DFT results

| compound | space group | system | experiment | method | result |
|---|---|---|---|---|---|
| hexagonal diamond elemental silicon | P6_3/mmc, no. 194 | +2.4% biaxial strain in the (0001) plane | unstrained Si (diamond type, Fd-3m): density 2.33 g/cm³; unstrained Si (δ, hP4, P63/mmc): a = 3.8, c = 6.28 Å (metastable, decompressed from β-Si) | PBEsol | lattice parameter a 3.918 Å; c lattice constant 6.276 Å; calculated density 2.236 g cm⁻³; ⟨dNN⟩ 2.373 Å; minimum first-shell coordination distance d_min of Si 2.373 Å; longest center-to-vertex distance in the Si coordination polyhedron 2.388 Å |
| Ge6PbSi5 | P3m1, no. 156 | +2% uniaxial strain along [0001] | - | PBE | lattice parameter a 4.015 Å; c lattice constant 20.53 Å; calculated density 4.538 g cm⁻³; ⟨dNN⟩ 2.470 Å; minimum first-shell coordination distance d_min of Ge 2.427 Å; longest center-to-vertex distance in the Ge coordination polyhedron 2.846 Å |